Simulation summary

Q: What does DFT (r2SCAN) give for orthorhombic YbAg3Al2 [Cmmm, orthorhombic]?
A: The product of resistivity and electron mean free path along the least favourable axis is 15.5 ×10⁻¹⁶ Ω m².

Q: What does DFT (r2SCAN) give for orthorhombic Sc5CoAg2 [Pbam, orthorhombic]?
A: The product of resistivity and electron mean free path along the least favourable axis is 36.9 ×10⁻¹⁶ Ω m² and the degree of transport spin polarisation is -15 %.

Task: estimate the DFT (r2SCAN) result for monoclinic La2Pt2Al [C2/c, monoclinic].
Answer: product of resistivity and electron mean free path along the least favourable axis 26.9 ×10⁻¹⁶ Ω m²

Task: estimate the DFT (r2SCAN) result for tetragonal W2RuB2 [P4/mnc, tetragonal].
Answer: product of resistivity and electron mean free path along the least favourable axis 33.7 ×10⁻¹⁶ Ω m²

Task: estimate the DFT (r2SCAN) result for orthorhombic Sc2ZrNi3 [Cmmm, orthorhombic].
Answer: product of resistivity and electron mean free path along the least favourable axis 10.6 ×10⁻¹⁶ Ω m²

Task: estimate the r²SCAN+U result for monoclinic Bi2NiCoO6 [P21/c, monoclinic].
Answer: product of resistivity and electron mean free path along the least favourable axis 49.4 ×10⁻¹⁶ Ω m² and degree of transport spin polarisation 25 %

Q: What does DFT (r2SCAN) give for orthorhombic Ag3ZnAl4 [Immm, orthorhombic]?
A: The product of resistivity and electron mean free path along the least favourable axis is 15.0 ×10⁻¹⁶ Ω m².

Task: estimate the DFT (r2SCAN) result for rhombohedral Rh3PdIn4 [R-3m, rhombohedral].
Answer: product of resistivity and electron mean free path along the least favourable axis 12.1 ×10⁻¹⁶ Ω m²

Task: estimate the DFT (r2SCAN) result for orthorhombic Zr2RuB6 [Pbam, orthorhombic].
Answer: product of resistivity and electron mean free path along the least favourable axis 23.0 ×10⁻¹⁶ Ω m²

Q: What does DFT (r2SCAN) give for rhombohedral Mg6PtAu [R-3m, rhombohedral]?
A: The product of resistivity and electron mean free path along the least favourable axis is 12.2 ×10⁻¹⁶ Ω m².

Q: What does DFT (r2SCAN) give for orthorhombic V5Au [Cmmm, orthorhombic]?
A: The product of resistivity and electron mean free path along the least favourable axis is 19.1 ×10⁻¹⁶ Ω m².

Q: What does DFT (r2SCAN) give for orthorhombic Nb5Ni [Cmmm, orthorhombic]?
A: The product of resistivity and electron mean free path along the least favourable axis is 15.8 ×10⁻¹⁶ Ω m².

Q: What does DFT (r2SCAN) give for tetragonal Hf2CN [P4/mmm, tetragonal]?
A: The product of resistivity and electron mean free path along the least favourable axis is 11.6 ×10⁻¹⁶ Ω m².

Task: estimate the DFT (r2SCAN) result for Rh4Ir3Zn [C2/m].
Answer: product of resistivity and electron mean free path along the least favourable axis 13.1 ×10⁻¹⁶ Ω m²

Q: What does r²SCAN+rVV10 give for trigonal Sr2YbS3 [P-3m1, trigonal]?
A: The product of resistivity and electron mean free path along the least favourable axis is 205 ×10⁻¹⁶ Ω m².

Task: estimate the DFT (r2SCAN) result for monoclinic Y6SeS5 [C2/m, monoclinic].
Answer: product of resistivity and electron mean free path along the least favourable axis 26.3 ×10⁻¹⁶ Ω m²